{"formula": "Ti4AlSiC2", "sg": "P-6m2", "case": "neutral C interstitial, 32-atom cell", "xc": "r2SCAN meta-GGA", "electronic DOS in a window of about ±0.4 eV centered on the Fermi energy [states/eV per atom]": 0.416}
{"formula": "IrO2", "sg": "Pa-3", "xc": "GGA-PBEsol", "electronic DOS in a window of about ±0.4 eV centered on the Fermi energy [states/eV per atom]": 0.609}
{"formula": "Nb3CN2", "sg": "P2_1", "case": "arsenic substituting for nitrogen (site 1 of 2), 1 in 8", "xc": "r2SCAN+SOC", "electronic DOS in a window of about ±0.4 eV centered on the Fermi energy [states/eV per atom]": 0.360}
{"formula": "ordered Sr0.5Ca0.5Ga2", "sg": "F-43m", "case": "sodium substituting for strontium, 12.5% Na", "xc": "r2SCAN+rVV10", "remark": "doubtful: the k-mesh, or the interpolation on it, may be too coarse", "electronic DOS in a window of about ±0.4 eV centered on the Fermi energy [states/eV per atom]": 0.484}